Formula & Symmetry & Theory & Volume [Å³/atom] \\
\hline
Ba2Zn2SiPb & P-6m2 & DFT (PBEsol) & 28.9 \\